compound & symmetry & case & theory & remark & result \\
\hline
ordered Mg$_{0.5}$Zn$_{0.5}$O & P$\bar{6}$m2 & -2.25% biaxial strain parallel to (10$\bar{1}$0) & DFT-PBEsol & - & directionally averaged hole effective mass (harmonic mean) 1.004 m0; strain energy per atom 6.336 meV/atom; mean in-plane stress σ$_∥$ (positive = tensile) -3.982 GPa \\
Al$_2$ScBN$_4$ & Pm & - & DFT-PBE & - & directionally averaged hole effective mass (harmonic mean) 2.529 m0 \\
ordered Cd$_{0.2}$Zn$_{0.8}$Se & R3m & biaxially strained by -1.5% in the (0001) plane, cell otherwise fixed & WC & - & directionally averaged hole effective mass (harmonic mean) 0.332 m0 \\
magnesium silicon nitride & R3m & biaxially strained by +3% in the (0001) plane, cell otherwise fixed & AM05 & doubtful & directionally averaged hole effective mass (harmonic mean) 0.795 m0 \\
rock-salt AgCl & Fm-3m & +1.5% shear strain between [001] and [110] & DFT-PBE & doubtful & directionally averaged hole effective mass (harmonic mean) 0.735 m0 \\
Ba$_2$CsPI$_2$ & P$\bar{6}$m2 & with the lattice vectors of CsBa$_2$PBr$_2$ & PBEsol+D3(BJ) & doubtful & directionally averaged hole effective mass (harmonic mean) 1.390 m0 \\
HgBa$_2$B$_2$O$_6$ & R$\bar{3}$m & - & DFT (r2SCAN) & doubtful & directionally averaged hole effective mass (harmonic mean) 1.366 m0 \\
CuNaS & P4/nmm & - & DFT-PBEsol & - & directionally averaged hole effective mass (harmonic mean) 0.277 m0 \\
Pt$_2$CsSe$_3$ & R$\bar{3}$m & - & BLYP & - & directionally averaged hole effective mass (harmonic mean) 1.516 m0 \\
ordered CdSn$_{0.5}$Si$_{0.5}$O$_3$ & R3 & - & DFT-PBEsol & doubtful & directionally averaged hole effective mass (harmonic mean) 2.401 m0 \\
hexagonal GaInO$_3$ & - & +2% biaxial strain parallel to (0001) & DFT (LDA) & - & directionally averaged hole effective mass (harmonic mean) 1.506 m0 \\
ordered In$_{0.5}$Ga$_{0.5}$S$_{0.25}$Se$_{0.75}$ & P3m1 & -1% biaxial strain parallel to (0001) & vdW-DF & - & directionally averaged hole effective mass (harmonic mean) 0.271 m0 \\
Ga$_2$SrAs$_2$ & P2$_1$/c & -3% biaxial strain parallel to (001) & TASK & doubtful: the k-points may have missed a band edge, or a crossing of bands & directionally averaged hole effective mass (harmonic mean) 0.742 m0 \\
zhangpeishanite (BaFCl) & - & at a pressure of 2 GPa & DFT-PBE & - & directionally averaged hole effective mass (harmonic mean) 1.438 m0 \\
SnGeSi2O8 & P1 & +0.5% biaxial strain in the (001) plane & DFT-PBE & doubtful & directionally averaged hole effective mass (harmonic mean) 3.073 m0 \\
BiY$_3$O$_4$Se$_2$ & Amm2 & -0.5% biaxial strain parallel to (010) & DFT (r2SCAN) & - & directionally averaged hole effective mass (harmonic mean) 0.650 m0; strain energy per atom 0.611 meV/atom; mean in-plane stress σ$_∥$ (positive = tensile) -0.915 GPa \\
Cu$_2$Na$_2$TeO$_6$ & C2/m & uniaxial [001] strain of +1.5%, laterally clamped & DFT-PBEsol & doubtful & directionally averaged hole effective mass (harmonic mean) 5.026 m0 \\
GaAlAsSb & R3m & - & DFT-PBEsol & - & directionally averaged hole effective mass (harmonic mean) 0.114 m0 \\
PtSnZrSe$_6$ & R3 & - & DFT-PBE & - & directionally averaged hole effective mass (harmonic mean) 0.409 m0 \\
ZnHgCd$_4$S$_6$ & Cm & at a pressure of 1 GPa & DFT-PBE & - & directionally averaged hole effective mass (harmonic mean) 0.255 m0 \\
GeSi$_5$ & Pmma & -0.8% [010] uniaxial strain & DFT (r2SCAN) & - & directionally averaged hole effective mass (harmonic mean) 0.203 m0; strain energy per atom 0.724 meV/atom; uniaxial normal stress (compression negative) -1.371 GPa \\
SnTiBa$_2$O$_6$ & Pmm2 & at a pressure of 6 GPa & DFT-PBE & doubtful & directionally averaged hole effective mass (harmonic mean) 1.091 m0 \\
Ca2BiBr & P-6m2 & - & DFT-PBE & - & directionally averaged hole effective mass (harmonic mean) 0.199 m0 \\
BeSeO4 & I-4 & - & DFT-PBEsol & doubtful & directionally averaged hole effective mass (harmonic mean) 2.672 m0 \\
B$_2$NP & Pmm2 & at a pressure of 0.5 GPa & rev-vdW-DF2 & doubtful & directionally averaged hole effective mass (harmonic mean) 0.477 m0 \\
Pb5HgS6 & P-6m2 & - & WC & doubtful: the gap is so narrow that the bands may be inverted & directionally averaged hole effective mass (harmonic mean) 0.258 m0 \\
InGa2Al2As5 & Cm & - & DFT (r2SCAN) & - & directionally averaged hole effective mass (harmonic mean) 0.183 m0 \\
lithium tantalate & C2/c & - & DFT-PBE & doubtful & directionally averaged hole effective mass (harmonic mean) 1.991 m0 \\
WTiO$_5$ & Pmc2$_1$ & - & DFT (LDA) & doubtful & directionally averaged hole effective mass (harmonic mean) 3.501 m0 \\
ScGe$_2$SbTe$_5$ & P3m1 & +1.5% biaxial strain parallel to (0001) & DFT (LDA) & - & directionally averaged hole effective mass (harmonic mean) 0.138 m0 \\
GeSi3O8 & P2/m & +2% biaxial strain in the (001) plane, other dimensions held & DFT-PBE & - & directionally averaged hole effective mass (harmonic mean) 1.341 m0; strain energy per atom 12.73 meV/atom; mean in-plane stress σ$_∥$ (positive = tensile) 12.19 GPa \\
tantala & Pbam & - & mBJ & doubtful & directionally averaged hole effective mass (harmonic mean) 5.545 m0 \\